DFT results

| Compound | Theory | Mean separation ⟨d⟩ between scandium and its 8 closest neighbors [Å] |
|---|---|---|
| wolframite-type scandium tantalate | LDA | 2.361 |